Simulation summary

According to PET-OMat-S (machine-learned potential), a sheet of PdNb2Se6 has a formation energy of -0.71 eV per atom.